Q: What does r²SCAN give for Mo4GaAlB4 in P2/c?
A: The magnetization M is 0.00 μ_B/atom.

Task: estimate the r²SCAN result for ordered Mg1.5Hg0.5Pt3Ga in #143.
Answer: magnetization M 0.00 μ_B/atom

Q: What does r²SCAN give for NaTi3Ru3AlBi in I-4m2?
A: The magnetization M is 0.00 μ_B/atom.

Task: estimate the r²SCAN result for Ti3La2O9 in #197.
Answer: magnetization M 0.00 μ_B/atom